{"formula": "cubic Co₄TaZr", "sg": "F4̄3m", "xc": "BEEF-vdW", "total magnetic moment per atom [μ_B/atom]": 0.3}
{"formula": "monoclinic MnPd₄Pt", "sg": "C2/m", "xc": "BLYP", "remark": "not the ground state", "total magnetic moment per atom [μ_B/atom]": 0.8}